{"formula": "CoK5SeO2", "sg": "P4/mmm", "case": "Se-site As (As_Se), 1 in 4", "xc": "DFT-PBEsol", "total spin moment per cell [μ_B]": 9, "maximum spin magnetic moment on a single atom [μ_B]": 1.778}
{"formula": "Ge6SSe4Te", "sg": "P3m1", "case": "neutral Se antisite on the Ge site (Se_Ge) (site 6 of 6), 48-atom cell", "xc": "DFT-PBEsol", "remark": "doubtful: the moment doesn't fit the electron count, so bands are partly filled on this k-mesh", "theoretical energy of the lowest unoccupied state relative to the highest occupied state [eV]": 0.000}
{"formula": "GaZnCuY3Mg3", "sg": "P3", "case": "neutral Mg monovacancy (V_Mg), 27-atom cell, from the pure elements", "xc": "DFT-r2SCAN", "E_form [eV]": 1.8}
{"formula": "auricupride (Cu3Au)", "case": "Cu-site Rh (Rh_Cu), 16.7% Rh", "xc": "WC", "density of electronic states g(E) within roughly 0.4 eV on either side of the Fermi level [states/eV per atom]": 0.441}
{"formula": "Ca2AsH", "sg": "Cmcm", "case": "neutral As monovacancy (V_As), 32-atom cell", "xc": "DD-r²SCANH", "remark": "doubtful", "theoretical maximum gap around the Fermi energy [eV]": 0.735}
{"formula": "Na3Fr2I5", "sg": "C2/m", "xc": "DFT-r2SCAN", "volume [Å3/atom]": 45}
{"formula": "(001) Cu4Ni4Rh surface", "sg": "I4/mmm", "case": "3.5 Å film", "xc": "DFT-HSE06", "remark": "doubtful", "work function [eV]": 4.6}
{"formula": "Bi3Sb3Se2Te7", "sg": "P1", "case": "neutral Bi interstitial, 30-atom cell, from the pure elements", "xc": "r²SCAN+D3(BJ)", "E_form [eV]": 1.5}